Calculated properties

## wurtzite AlN in P63mc, hexagonal, Ti-on-Al substitution adjacent to an Y-on-Al substitution, defect charge of +1
r2SCAN results
remark: such values missed their lab check
N 1s XPS binding energy shift from the pristine host (initial-state approximation, one atom 1.3 Å away from the defect center): 0.86 eV
N 1s XPS binding energy shift from the pristine host (initial-state approximation, one atom 1.9 Å away from the defect center): 1.29 eV
initial-state contribution to the N 1s XPS binding-energy shift from the pristine crystal, averaged over 2 atoms 2.7 Å from the defect centre: 0.00 eV
initial-state contribution to the N 1s XPS binding-energy shift from the pristine crystal, averaged over 2 atoms 3.0 Å from the defect centre: 0.94 eV
initial-state contribution to the N 1s XPS binding-energy shift from the pristine crystal, averaged over 2 atoms 3.3 Å from the defect centre: 0.62 eV
N 1s XPS binding energy shift from the pristine host (initial-state approximation, one atom 3.6 Å away from the defect center): 0.11 eV

## wurtzite GaN in P63mc, hexagonal, interstitial W atom, defect charge of 0
r2SCAN results
remark: such values missed their lab check; metastable, as the same atoms form a lower defect
N 1s XPS binding energy shift from the pristine host (initial-state approximation, one atom 1.8 Å away from the defect center): -0.41 eV
N 1s XPS binding energy shift from the pristine host (initial-state approximation, one atom 2.2 Å away from the defect center): -0.16 eV
N 1s XPS binding energy shift from the pristine host (initial-state approximation, one atom 2.3 Å away from the defect center): -0.10 eV
initial-state contribution to the N 1s XPS binding-energy shift from the pristine crystal, averaged over 2 atoms 3.0 Å from the defect centre: -0.11 eV
nitrogen 1s initial-state chemical shift in binding energy, referenced to the perfect lattice and averaged over the 2 atoms in the lower-valued of 2 distinct sets lying 3.5 Å from the centre of the defect: -0.11 eV
N 1s BE(defective) − BE(pristine), initial state only, single atom, higher-valued of 2 kinds of site at 3.5 Å from the defect centre: -0.06 eV